Computed values

Within MACE-MPA-0 (machine-learned potential), IrCo2Ga [F-43m] is found to have a minimum optical phonon frequency ω$_{min}$ at the Γ point (imaginary modes negative) of 139.8 cm-1.
Within OFR2, Al$_2$TiBa$_3$O$_9$ [#164] (remark: doubtful: it includes the strain energy of another functional's geometry) is found to have an E$_{form}$ of -2.9 eV per atom.
Within PET-OMat-S+D3(BJ) (machine-learned potential), Ti$_2$CdMgN$_4$ [#7] is found to have an elastic-constant Debye temperature T$_D$ of 473.4 K.
The (11-20) surface plane of Au (gold) (film 10.3 angstroms in thickness) was studied in r²SCAN, where its density of states within about 0.2 eV of the Fermi energy equals 0.293 states/eV per atom.
Within r2SCAN+rVV10, the (110) surface of Zr [Fm-3m] (14.2 Å film) is found to have a density of states within about 0.2 eV of the Fermi energy of 1.382 states/eV per atom.
Within vdW-DF3-opt2, Mg incorporated on the Nb sublattice (Mg$_\text{Nb}$) (site 2 of 2) in IrNb [#51] (1-in-12 replacement) (remark: doubtful: it includes the strain energy of another functional's geometry) is found to have an energy of substitution of 0.8 eV.
Within r²SCAN, the (100) surface of Sr2AlBiO6 [I4/m] (5.6 Å film) is found to have a calculated E$_{gap}$ of 1.3 eV.
the Co$_5$Cr (010) surface [#38] (film 4.9 angstroms in thickness) was studied in r²SCAN (remark: doubtful), where its calculated E$_{gap}$ equals 0.0 eV.
The neutral Sn vacancy (V$_\text{Sn}$) (site 3 of 3) in Sn$_3$Ge$_{13}$ [#8] (Sn-rich environment, 48 atoms per supercell) was studied in MACE-MPA-0 (machine-learned potential) (remark: doubtful: a label or description may not fit the structure that was computed), where its formation energy E$_f$ equals 1.0 eV.
The (001) surface of La5Ir2 [C2/c] (3.6 Å film) was studied in r²SCAN, where its average nearest-neighbor distance ⟨d$_{NN}$⟩ equals 2.705 Å, its distance between the top and bottom atomic planes of the slab equals 3.473 Å and its minimum distance between any two atoms equals 2.641 Å.
Within AM05, a neutral Co-on-Sn antisite in SnCo3Ge2 [P6/mmm] (36-atom cell, from the pure elements) (remark: doubtful: it includes the strain energy of another functional's geometry) is found to have a formation energy E$_f$ of 2.4 eV.
C15 V$_2$Ta [#227] was studied in r²SCAN, where its density of states within about 0.4 eV of the Fermi energy equals 1.384 states/eV per atom.